Simulation summary

1. SiH3CH3* → CH3* + SiH3* on C54-TiSi2(111) (Si-terminated) with 1.7 C6H6/nm² preadsorbed, lateral cell area: 1.82 nm²: RPBE//rev-vdW-DF2 (remark: an adsorbed state may be short-lived; the reactant is unbound in this method, so this means little) activation barrier from the adsorbed reactant 0.79 eV
2. zircon-type ZrSiO4, H interstitial, charge 0, spin 1/2, about C1 symmetry, nucleus: O with 1 H at 0.99 Å, 1 Si at 1.69 Å and 2 Zr at 2.32 to 2.46 Å, 2.32 Å from the atom with the most spin: hybrid DFT (HSE06) (remark: this charge is never the stable one) net p spin on the atom (in its PAW sphere) -0.001 electrons
3. beta-Ga2O3 (C2/m), Zn on the Ga site neighboring Li on the Ga site, lowest-energy structure taken separately for each charge: hybrid DFT (HSE06) (remark: the supercell may bias an open shell's anisotropy; not checked against measurements) transition level above the valence band top at a hydrostatic volume change of -1.5% (0/-1) 1.614 eV, transition level above the valence band top at a hydrostatic volume change of +1.5% (0/-1) 1.638 eV, transition level above the valence band top at -2% biaxial strain in the (001) plane (0/-1) 1.510 eV, transition level above the valence band top at +2% biaxial strain in the (001) plane (0/-1) 1.627 eV, transition level above the valence band top at -1% strain under uniaxial stress along [100] (0/-1) 1.587 eV, transition level above the valence band top at +1% strain under uniaxial stress along [100] (0/-1) 1.664 eV
4. amorphous Al2SiO5 network, reaction Si-O + HCl → Si-Cl + H-O of one molecule with one Si-O bond, attack at the Si of one SiO4 unit, 1.63 Å bond taken as typical, leaving O shared by 2 Si with a bridging angle of 137°: r²SCAN+rVV10 (remark: barely checked against measurements; a learned potential made the glass; other bonds change too; probably about 0.2 eV too low, to judge by coupled cluster on molecules; the search is unsure in glasses with a metal) activation barrier (from the molecule's lowest state beside the bond) 1.50 eV
5. a-InZnO (In:Zn = 1:5), O atom (bonded to 4 Zn; 3.49 Å from the defect) at interstitial H (charge +1; as a hydroxyl; nearest metals Zn at 2.4 Å, Zn at 2.5 Å, Zn at 2.5 Å, Zn at 2.6 Å and Zn at 2.6 Å): HSE06 on r²SCAN geometries (remark: such values missed their lab check; a learned potential made the glass; includes a lasting rearrangement of the glass) quadrupole coupling C_Q of ¹⁷O -0.94 MHz
6. monoclinic HfO2, O vacancy defect neighboring S on the O site, first O site 3-coordinate by Hf, mean 2.08 Å, second O site 3-coordinate by Hf, mean 2.08 Å, spin-only moments 0 μB (charge +2) and 1 μB (charge +1), charge +1 in a higher-lying local minimum: DFT (r2SCAN) (remark: it has rearranged away from the named sites; the host also self-traps holes; such barriers missed their lab check, and real ones can be far lower) classical capture barrier from the configuration-coordinate curves (hole capture at charge +1) 1.39 eV, Marcus capture barrier (hole capture at charge +1) 1.65 eV
7. ordered Hf0.5Zr0.5O2 (Pc), H interstitial neighboring La on the Zr site, polar orthorhombic phase, Hf and Zr in alternate (001) planes, charge -1, spin 1/2, about C1 symmetry, nucleus: Zr with 7 O at 2.12 to 2.38 Å and 1 H at 2.43 Å, with the most spin: hybrid DFT (HSE06) (remark: not checked against measurements; this charge is never the stable one) quadrupole coupling eQVzz/h of ⁹¹Zr -18.3 MHz, field-gradient asymmetry η 0.74
8. amorphous MgSiO3 network, one Ne atom, at one cell's bottleneck, in a ring of 2 Mg, 3 Si and 5 O atoms, centred 2.03 Å from the nearest atom of the undisturbed glass, closest contact Ne to O 2.31 Å, at the transition state: r²SCAN+rVV10 (remark: a learned potential made the glass; bonds of the glass change) Bader charge of Ne -0.06 e, largest displacement of an atom of the glass 0.74 Å, strain energy of the glass 0.54 eV
9. substitutional Ir impurity at a lattice site 3.0 Å beneath the (10-10) surface of Ru: rev-vdW-DF2 (remark: this method missed its lab check on pure metals) substitution energy (Ir taken from solid Ir, Ru returned to solid Ru) -0.13 eV, segregation energy (from the like site 4.6 Å deep, negative if this site is favored) 0.11 eV
10. a-GaZnO (Ga:Zn = 1:2), O atom (bonded to 1 Ga and 2 Zn; 2.85 Å from the defect) at an O vacancy holding one H (charge -1; as H on metal; the missing O was bonded to 4 Zn; nearest metals Zn at 1.8 Å, Zn at 1.8 Å, Zn at 2.0 Å, Zn at 2.2 Å and Ga at 3.1 Å): LAK on r²SCAN geometries (remark: such values missed their lab check; a learned potential made the glass; it may ionize in a larger cell; metals trap two of the electrons, and in HSE06 such forms are almost never as stable as charge +1) quadrupole coupling C_Q of ¹⁷O 4.76 MHz
11. initially bare 4H-SiC(11-20) after adsorption of 22.4 O per nm², removal of one surface atom as SiO(g), A = 1.07 nm² per surface cell: RPBE//r²SCAN+rVV10 (remark: not checked against measurements; a lower structure may exist; a rebuilt layer, which a real surface needn't reach; an upper bound) removal energy (at the easiest site found, with any ligands taken from the surface) 5.39 eV
12. GaN(10-10) with coadsorbed NH2 and H, one on each first-layer Ga and N atom, respectively, O atom (in CO; bonded to C; accepting an H bond from N) of reacted CO (turned into CH2NO (with NH2 from the slab, on Ga)), areal coverage of 1.01 per square nanometer: r²SCAN ΔSCF on r²SCAN+rVV10 geometries (remark: its lab check passed, but had no case like this; other products may be lower) core-level O 1s binding energy (from the vacuum level of the adsorbate-free surface, calibrated to one measured line) 535.37 eV
13. InAlP2 (P-4m2) with C on 1.56% of the P sites (3.4×10²⁰ cm⁻³), ordered alloy, periodic array of neutral dopants, at the undoped r2SCAN lattice, no spin-orbit coupling: DFT (r2SCAN) (remark: not checked against measurements) Fermi level below the valence band edge (undoped host with as many holes in jellium) 0.151 eV
14. a-GaZnO (Ga:Zn = 1:1), Zn atom (bonded to 4 O; 3.77 Å from the defect) at an O vacancy holding two H (charge +2; as one H on metal and a hydroxyl; the missing O was bonded to 1 Ga and 2 Zn; nearest metals Ga at 1.7 Å, Zn at 2.1 Å, Zn at 2.1 Å, Zn at 2.9 Å and Zn at 3.8 Å): HSE06 on r²SCAN geometries (remark: such values missed their lab check; a learned potential made the glass) quadrupole coupling C_Q of ⁶⁷Zn -13.2 MHz
15. reaction of BCl3 with CH3C(O)OH to form BCl2OC(CH3)(O) and HCl in the gas phase: ωB97M-V//ωB97X-D3(BJ) (remark: this method missed its lab check on activation energies; the saddle lies below the separated products) activation enthalpy at 298 K (from separated reactants, singlet path) -20.0 kJ/mol
16. amorphous oxide with a metal composition of In:Ga:Zn = 1:1:2, Zn atom (bonded to 4 O; 3.07 Å from the defect) at interstitial H (charge +1; as a hydroxyl; nearest metals Zn at 2.4 Å, Zn at 2.6 Å, Zn at 2.8 Å, Ga at 2.9 Å and In at 3.0 Å): DFT (r2SCAN) (remark: not checked against measurements; a learned potential made the glass; includes a lasting rearrangement of the glass; without the cell's charged background, about 0.2 eV higher per unit of positive charge; with the core hole its sign may differ) initial-state Zn 1s binding-energy shift (relative to its element's mean in the defect-free film) -0.27 eV, initial-state Zn 1s binding-energy shift (relative to the same atom without the defect) -0.39 eV